r²SCAN molecular dynamics gives one impact of a neutral 35 eV Ar atom on rearranged form of amorphous SiO2 with F (incident along the normal, aimed at a point 0.1 Å from the middle of the widest gap between the top atoms, on a line that passes 1.84 Å from F 0.5 Å below the top and 1.56 Å from O 1.2 Å below the top, slab at 0 K) (remark: not checked against measurements; one trajectory, not a mean; a learned potential made the glass) an angle of emergence of the backscattered Ar from the normal of 30 deg and a deflection angle of the reflected Ar from its incoming direction of 150 deg.